Calculated properties

ordered PdIn<sub>0.5</sub>Ga<sub>0.5</sub>(110) surface (P4/mmm), slab thickness = 4.3 Å
functional: r2SCAN
mean distance to the nearest neighbour: 2.669 Å
distance between the film's outermost nuclei: 2.356 Å
shortest distance between two atoms: 2.601 Å

CaMnRuSi2 (I-4m2), (100) surface, 7.9 Å film
functional: r2SCAN
mean distance to the nearest neighbour: 2.520 Å
distance between the film's outermost nuclei: 6.255 Å
shortest distance between two atoms: 2.354 Å

FeIr<sub>4</sub>Zn(101) surface (P4/mmm), slab thickness = 10.5 Å
functional: PBEsol
remark: not the ground state
mean distance to the nearest neighbour: 2.564 Å
distance between the film's outermost nuclei: 9.333 Å
shortest distance between two atoms: 2.506 Å

GaAl4As3Sb2 (I-4m2), (100) surface, 4.2 Å film
functional: HSE06
mean distance to the nearest neighbour: 2.449 Å
distance between the film's outermost nuclei: 3.226 Å
shortest distance between two atoms: 2.385 Å